First-principles data

Formula	Symmetry	System	Theory	Remark	Result
tetragonal MgSc3Mn2	No. 123	same cell size and shape as MgSc3Ru2	r2SCAN	doubtful	softest optical mode frequency at q = 0 (negative if unstable) 87.00 1/cm
monoclinic Na4H2O2BrCl	No. 6	uniaxially strained by -3% along [010]	PBEsol	-	softest optical mode frequency at q = 0 (negative if unstable) 65.04 1/cm
β-WO3	No. 60	at 12 gigapascals	SevenNet-0 (machine-learned potential)	-	softest optical mode frequency at q = 0 (negative if unstable) -117.1 1/cm
rhombohedral ZnGaSbTe	No. 160	-	r2SCAN	-	softest optical mode frequency at q = 0 (negative if unstable) 44.60 1/cm; Tr(κL)/3 at 300 K 15.94 W m⁻¹ K⁻¹; κ_lat ⊥ c at 300 K 16.08 W m⁻¹ K⁻¹; lattice thermal conductivity parallel to c (300 K) 15.66 W m⁻¹ K⁻¹; average κL at 300 K (isotopically pure) 16.51 W m⁻¹ K⁻¹
CdAl2O4	P-42m	-	r2SCAN	-	softest optical mode frequency at q = 0 (negative if unstable) 111.8 1/cm; Tr(κL)/3 at 300 K 19.30 W m⁻¹ K⁻¹; κ_lat ⊥ c at 300 K 23.35 W m⁻¹ K⁻¹; lattice thermal conductivity parallel to c (300 K) 11.20 W m⁻¹ K⁻¹; average κL at 300 K (isotopically pure) 19.62 W m⁻¹ K⁻¹
monoclinic ordered Pb2CdS1.5Se1.5	No. 12	uniaxially strained by +2.25% along [010]	HSE06	-	softest optical mode frequency at q = 0 (negative if unstable) -46.59 1/cm
rhombohedral ordered Cd0.25Zn0.75S0.25Te0.75	No. 160	-	LDA	-	softest optical mode frequency at q = 0 (negative if unstable) 50.25 1/cm
ScInAl2N4	R-3m	at 10 GPa	PBEsol	-	softest optical mode frequency at q = 0 (negative if unstable) 126.1 1/cm; κ_lat ⊥ c at 300 K 20.91 W m⁻¹ K⁻¹
BaInN	P4/nmm	-	WC	-	softest optical mode frequency at q = 0 (negative if unstable) 63.99 1/cm
rhombohedral ordered YSe0.5S0.5	No. 160	-	LDA	-	softest optical mode frequency at q = 0 (negative if unstable) 149.7 1/cm
tetragonal Si5CGe4	No. 119	-	PBEsol	-	softest optical mode frequency at q = 0 (negative if unstable) 72.50 1/cm
cubic MgLaCuGa	No. 216	-	PBEsol	-	softest optical mode frequency at q = 0 (negative if unstable) 88.05 1/cm; λ 0.528; electron mean free path λ (300 K) 5.832 nm